Computed values

Task: estimate the r2SCAN+rVV10 result for rhombohedral ScInTe$_2$ (R$\bar{3}$m).
Answer: G-modulus 24 GPa and E-modulus 60 GPa

Task: estimate the DFT (r2SCAN) result for rhombohedral Co$_2$Sn$_3$S$_3$ (R$\bar{3}$).
Answer: G-modulus 68 GPa and E-modulus 167 GPa

Q: What does DFT (r2SCAN) give for Zn2Sc2O5 (R3m)?
A: The G-modulus is 56 GPa and the E-modulus is 150 GPa.

Q: What does r2SCAN+rVV10 give for orthorhombic Pd$_2$Cu$_5$ (Cmmm)?
A: The G-modulus is 58 GPa and the E-modulus is 156 GPa.